[GGA-PBE] TiSnS4, 2D sheet, cell parameters taken from ZrSnS4: electron affinity = 6.34 eV
[GGA-PBE] K2Ca2AsP (P4mm) (remark: doubtful): hole mass (harmonic mean over directions) = 1.281 m_e